Computed values

Formula; Symmetry; System; Functional; Remark; Formation energy from the elements [eV/atom]
Ge2HfZrO6; Pm, #6; 1 + 1 superlattice; DFT (LDA); doubtful: it includes the strain energy of another functional's geometry; -2.8
MoNbS4; R-3m, #166; 2 + 2 superlattice; rev-vdW-DF2; -; -1.0
Sr4Ag4AsPBi2; P3m1, #156; 2 + 2 superlattice; DFT (LDA); doubtful: it includes the strain energy of another functional's geometry; -0.7
ZnTi3; Pm-3m, #221; -; DFT-PBEsol; -; -0.1
Pt2Sc3; P-3m1, #164; -; DFT (LDA); doubtful: it includes the strain energy of another functional's geometry; -1.1
ScCuS2; I-42d, #122; -; rVV10; -; -1.3
CoFeRu4Sc6; Pmma, #51; 2 + 2 superlattice; DFT-PBEsol; -; -0.4
VNbC2; Pmmn, #59; 4 + 4 superlattice; DFT-PBEsol; -; -0.5